First-principles data

CdI (P-3m1)
functional: rev-vdW-DF2
net spin moment: 0.0 Bohr magnetons per atom